Calculated properties

fluorinated (001) surface of monoclinic HfO₂ with a bridging F coverage of 7.6 nm⁻², C atom (bonded to H and 2 C) of intact adsorbed acetylacetone (enol), adsorbed at a surface density of 0.95 × 10¹⁴ per cm² / HSE06 ΔSCF on r²SCAN+rVV10 geometries (remark: its lab check passed, but had no case like this; one of several forms of this termination; the surface is metastable, as it has a lower form) / C 1s binding energy (referenced to the vacuum level of the adsorbate-free surface, calibrated to one measured line): 290.82 eV
hydroxylated (0001) surface of α-Al₂O₃ with OH coverages of 5.1 nm⁻² (terminal) and 5.1 nm⁻² (bridging), C atom (in C2H8N, which has no bond to the surface; bonded to 3 H and N; one of 2 alike) of reacted HNMe2 (turned into C2H8N (with H from the slab, with no bond to the surface)), adsorbed at a surface density of 0.73 × 10¹⁴ per cm² / PBEsol ΔSCF on r²SCAN+rVV10 geometries (remark: other products may be lower) / C 1s binding energy (referenced to the vacuum level of the adsorbate-free surface, calibrated to one measured line): 292.42 eV